Computed values

r2SCAN ΔSCF on r2SCAN+rVV10 geometries predicts that a surface Ir atom (bonded to 9 Ir, and to O of the adsorbate; 0.1 Å above the adsorbate-free surface's top heavy atom; one of 5 alike) beside the adsorbed product of the step RuO4 → RuO3* + O* on adsorbate-free Ir(111) (coverage 0.98 per nm²) (remark: its lab check passed, but had no case like this; the product may have lower forms) has a core-level Ir 4f7/2 binding energy (from the Fermi level, calibrated to one measured line) of 60.62 eV, a core-level Ir 4f7/2 binding-energy shift (relative to the substrate's own line) of -0.19 eV, an initial-state part of the Ir 4f7/2 shift (relative to the substrate's own line) of -0.20 eV and a final-state (screening) part of the Ir 4f7/2 shift (relative to the substrate's own line) of 0.01 eV.